DFT results

pristine (110) surface of rutile TiO₂, ordered monolayer of the amine C18H39N (R-NH2 → RNH2*, R = octadecyl), molecules packed at 3.49 per nm², 2 to a cell by rev-vdW-DF2 (remark: not checked against measurements; sensitive to the slab's thickness) -> reaction energy per molecule relative to the uncoated surface and gas-phase molecules (negative = favorable) -2.63 eV, reaction energy per unit area relative to the uncoated surface and gas-phase molecules (negative = favorable) -9.2 eV/nm²